Calculated properties

formula; symmetry; system; theory; remark; result
Al7P4Sb3; R3m, #160; -; MACE-MPA-0 (machine-learned potential); -; "stiffness matrix element C44 29.03 GPa; polycrystalline Poisson's ratio ν (Hill average) 0.314; Vickers hardness (empirical model) 4.705 GPa; longitudinal wave speed c_L in a polycrystal 5.873 km/s; polycrystalline transverse sound velocity 3.058 km/s; θ_D^el 352.5 K"
HfGa2F8; C2/m, #12; -; DFT-r2SCAN; doubtful; electron effective mass m* 1.07 m_0
SrZrTeO6; P312, #149; at 6 GPa; TPSS; -; cell volume per atom 14.3 Å^3/atom
Mn2GaAl; P4/mmm, #123; -; DFT-r2SCAN; doubtful; cell volume per atom 14.0 Å^3/atom
SrAgTeI; P4/nmm, #129; -; PBEsol+D3(BJ); -; enthalpy of formation -1.12 eV per atom
La2CdPtO6; R-3, #148; -; PET-OMAD-S+D3(BJ) (machine-learned potential); -; cell volume per atom 13.5 Å^3/atom
FePtPdNi; Pmm2; -3.6% biaxial strain in the (100) plane; DFT-PBEsol; -; "lattice constant a 3.925 Å; b lattice parameter 3.638 Å; c lattice constant 10.64 Å; ρ 13.64 g cm⁻³; mean nearest-neighbour distance 2.508 Å; distance from nickel to the closest atom in its first coordination shell 2.453 Å"
Mg2SnGeO4; Cm, #8; -; DFT-r2SCAN; -; enthalpy of formation -1.86 eV per atom
cubic Laves phase Au2Pb; -; -0.5% biaxial strain in the (001) plane; DFT-PBEsol; -; "strain energy per atom 0.441 meV atom⁻¹; direction-averaged in-plane stress σ_ip (positive for tension) -0.660 GPa"
CoPt3Ni2Si3; Imm2, #44; +1% uniaxial strain along [001]; DFT-PBEsol; -; "N(E) within ~0.2 eV of E_F 0.703 states/eV per atom; strain energy per atom 0.862 meV atom⁻¹; uniaxial stress (tension positive) 1.920 GPa"
FeCo3Zn4; P4/mmm, #123; -; DFT-r2SCAN; -; "lattice constant a 2.615 Å; c lattice constant 14.34 Å; ρ 8.366 g cm⁻³; mean nearest-neighbour distance 2.567 Å; distance from zinc to the closest atom in its first coordination shell 2.556 Å; longest Zn–X distance (X = first-shell neighbor) 2.619 Å"
Cu2InGaS4; I-42m, #121; at 4.5 GPa; DFT-PBEsol; -; hole effective mass (harmonic mean over directions) 0.258 m_0
MgNi2O3; C2/m, #12; -; rigid-ion Morse (force field); -; "Hill shear modulus 110.6 GPa; VRH Young's modulus 276.6 GPa; highest Γ-point phonon frequency of the simulation cell 711.5 1/cm; energy relative to the ordered Immm structure -0.116 meV atom⁻¹; polycrystalline Poisson's ratio ν (Hill average) 0.250; longitudinal wave speed c_L in a polycrystal 7.669 km/s"
triclinic magnesium pyrovanadate; -; -0.5% uniaxial strain along [010]; DFT-PBEsol; -; calculated bandgap energy 2.74 eV
Mn4Co3Pd; P4/mmm, #123; -; DFT-HSE06; -; calculated bandgap energy 0.00 eV
Sr2RuAlO6; Fm-3m, #225; +2% biaxial strain in the (001) plane, other dimensions held; DFT-r2SCAN; not the ground state; total magnetic moment per atom 0.30 μB per atom